Calculated properties

[r2SCAN+rVV10] NiTeSe4 (space group C2/m): mean atoms-in-molecules (AIM) basin volume for Ni = 10.8 Å^3, mean atoms-in-molecules (AIM) basin volume for Te = 22.0 Å^3, mean atoms-in-molecules (AIM) basin volume for Se = 25.9 Å^3